First-principles data

crystal & space group & functional & remark & ΔH$_{f}$ [eV/atom] & lab value \\
\hline
tetragonal RuSi$_{2}$ & I4/mcm, tetragonal & OFR2 & - & -0.27 & RuSi2 (phase not stated): formation enthalpy -16 kcal/mol (298 K) \\
hexagonal TiTaGe & P-62m, hexagonal & BLYP & doubtful: it includes the strain energy of another functional's geometry & -0.30 & - \\
orthorhombic PtTa$_{3}$B$_{4}$ & Pmmm, orthorhombic & PET-OMat-S (machine-learned potential) & - & -0.70 & - \\
cubic NbNa$_{3}$Se$_{4}$ & I-43m, cubic & r2SCAN-L & - & -1.11 & - \\
monoclinic CoAuNa$_{2}$O$_{4}$ & Pm, monoclinic & mBEEF & doubtful: it includes the strain energy of another functional's geometry & -1.25 & - \\
monoclinic AlCu$_{2}$Ir & P2/m, monoclinic & LDA & - & -0.33 & - \\
monoclinic Al$_{4}$Au$_{4}$VNb$_{3}$ & C2/m, monoclinic & MACE-MPA-0 (machine-learned potential) & - & -0.29 & - \\
tetragonal Mg$_{2}$GeSiN$_{4}$ & I-4, tetragonal & PET-OMAD-S+D3(BJ) (machine-learned potential) & - & -1.07 & - \\
orthorhombic PtCs$_{2}$S$_{2}$ & Immm, orthorhombic & PET-OMAD-S (machine-learned potential) & - & -0.98 & - \\
CuAu-type copper gallium diselenide & - & LAK & doubtful: it includes the strain energy of another functional's geometry & -0.60 & CuGaSe2 (I-42d): formation enthalpy -316.6 kJ/mol \\
Ba2Zn3 & Immm & mBEEF & doubtful: it includes the strain energy of another functional's geometry & -0.22 & - \\
ZnTa3B8 & P6/mmm & PET-OMat-S (machine-learned potential) & - & -0.41 & - \\